DFT results

formula	symmetry	system	functional	remark	directionally averaged hole effective mass (harmonic mean) [m_0]
AlBN2	P-3m1, No. 164	at 4.5 GPa	revPBE+D3(BJ)	-	2.255
AgMgBO3	C2/c, No. 15	cell parameters taken from NaMgBO3	GGA-PBEsol	doubtful	1.283